crystal  theory  remark  result
LaAlO3/YAl0.5Ga0.5O3 on LaAlO3(001)  a dielectric-dependent hybrid + SOC  -  VBM of LaAlO3 relative to YAl0.5Ga0.5O3 0.263 eV; calculated E_g(LaAlO3) 5.680 eV; calculated E_g(YAl0.5Ga0.5O3) 7.500 eV
Pnma CaZrO3(100) on monolayer WS2  r2SCAN+rVV10  this method missed its lab check  film's out-of-plane static permittivity 27.8